Calculated properties

## SiO2 on Si(001) (model 2), Si dangling bond (backed by three Si, a model of the Pb1 centre) near the interface, 1.1 Å into the Si from interface 2, total charge 0, reaction: Si• + HF → Si-F + H
r2SCAN results
remark: one path at one site in one model; the released atom ends up bonded, not free; an end point may not be fully relaxed; not checked against measurements
activation barrier in the forward direction: 1.28 eV